First-principles data

compound & system & method & remark & initial-state contribution to the Ga 2p core-level shift relative to the perfect crystal [eV] \\
\hline
GaN (gallium(III) nitride) & defect pair of a vacant gallium site and a vacant nitrogen site, charge 0, atom: Ga with 3 N at 1.86 to 1.88 Å, 2.3 Å from the defect & r2SCAN ΔSCF & such values missed their lab check, which had only other elements & 1.18 \\